First-principles data

* rhombohedral scandium indium sulfide ScIn3S6 (R3), evaluated at temperature T = 600 K: r2SCAN meta-GGA frequency at which the normalised accumulated lattice thermal conductivity reaches 50% 41 cm-1, frequency at which the normalised accumulated lattice thermal conductivity reaches 90% 110 cm-1
* CrTiVSe4 (Cm), at 300 K: r2SCAN meta-GGA frequency at which the normalised accumulated lattice thermal conductivity reaches 50% 62 cm-1, frequency at which the normalised accumulated lattice thermal conductivity reaches 90% 131 cm-1
* rhombohedral barium uranium vanadium sulfide Ba3UVS6 (R-3c), evaluated at temperature T = 600 K: r2SCAN+rVV10 frequency at which the normalised accumulated lattice thermal conductivity reaches 50% 35 cm-1, frequency at which the normalised accumulated lattice thermal conductivity reaches 90% 97 cm-1
* SrGaAs (Pnma), at 600 K: r2SCAN+rVV10 frequency at which the normalised accumulated lattice thermal conductivity reaches 50% 49 cm-1, frequency at which the normalised accumulated lattice thermal conductivity reaches 90% 122 cm-1
* YGaIrO6 (P-31c), at 600 K: r2SCAN meta-GGA frequency at which the normalised accumulated lattice thermal conductivity reaches 50% 65 cm-1, frequency at which the normalised accumulated lattice thermal conductivity reaches 90% 139 cm-1
* CaMo2O4 (Pmmn), at 300 K: r2SCAN+U frequency at which the normalised accumulated lattice thermal conductivity reaches 50% 74 cm-1, frequency at which the normalised accumulated lattice thermal conductivity reaches 90% 161 cm-1
* Mg3SiO4F2 (Pnma), at 300 K: r2SCAN meta-GGA frequency at which the normalised accumulated lattice thermal conductivity reaches 50% 100 cm-1, frequency at which the normalised accumulated lattice thermal conductivity reaches 90% 205 cm-1
* tetragonal NdBi2O4Cl (P4/mmm), evaluated at temperature T = 300 K: r2SCAN meta-GGA frequency at which the normalised accumulated lattice thermal conductivity reaches 50% 62 cm-1, frequency at which the normalised accumulated lattice thermal conductivity reaches 90% 290 cm-1
* Cd5TeS4 (R3m), at 300 K: r2SCAN+rVV10 frequency at which the normalised accumulated lattice thermal conductivity reaches 50% 39 cm-1, frequency at which the normalised accumulated lattice thermal conductivity reaches 90% 95 cm-1
* tetragonal ordered MgSe0.2S0.8 (I4/mmm), evaluated at temperature T = 600 K: r2SCAN meta-GGA frequency at which the normalised accumulated lattice thermal conductivity reaches 50% 65 cm-1, frequency at which the normalised accumulated lattice thermal conductivity reaches 90% 201 cm-1
* monoclinic yttrium iron aluminum oxide Y2FeAlO6 (P21/c), evaluated at temperature T = 300 K: r2SCAN+U frequency at which the normalised accumulated lattice thermal conductivity reaches 50% 72 cm-1, frequency at which the normalised accumulated lattice thermal conductivity reaches 90% 214 cm-1
* rhombohedral LaAl3(BO3)4 (R32), evaluated at temperature T = 600 K: r2SCAN meta-GGA frequency at which the normalised accumulated lattice thermal conductivity reaches 50% 111 cm-1, frequency at which the normalised accumulated lattice thermal conductivity reaches 90% 319 cm-1